Simulation summary

Task: estimate the ωB97M(2)//PBE0-D3(BJ) result for the gas-phase reaction Mg(CF3)2 → Mg(CF3) + CF3 (remark: not checked against measurements).
Answer: bond-breaking enthalpy at 298 K 261.6 kJ mol⁻¹